First-principles data

At the PBEsol level, AlInSe2 (space group C2/c) shows a mean distance from the Se site to its 2 nearest neighbours of 2.414 Å. At the HSE06 level, Br2CaH4Se2 (space group C2/m) shows a mean distance from the Se site to its 2 nearest neighbours of 1.465 Å.